r2SCAN on r2SCAN+rVV10 geometries gives a surface Ru atom (bonded to 9 Ru, and to N of the adsorbate; 1.1 Å below the adsorbate-free surface's top heavy atom) beside reacted SiH2(NHtBu)2 (split into C8H20N2Si (on O and Ru) and 2 × H (on Ru)) on Ru(0001)-p(2×2)-O (θ = 1/4, hcp sites) (coverage 0.57 per nm²) (remark: other products may be lower) a Bader charge of Ru (ground state) of 0.14 e and a Bader charge of Ru (with the core hole, counting its charge) of -0.17 e.

r2SCAN gives vacancy-assisted Ru migration in cubic HfC in Fm-3m (on C's site, paired with a vacancy of C) a Bader charge of Ru (in the lowest state) of -1.52 e, a magnetic moment of Ru (in the lowest state) of 0 μB, a relaxation volume (in the lowest state) of 15.6 Å³, a shortest Ru-Hf distance (in the lowest state) of 2.34 Å and a shortest Ru-C distance (in the lowest state) of 2.69 Å.